Computed values

DFT-r2SCAN predicts that In4NP2As in Pmm2 has a density of states within about 0.4 eV of the Fermi level of 0.032 states/eV per atom.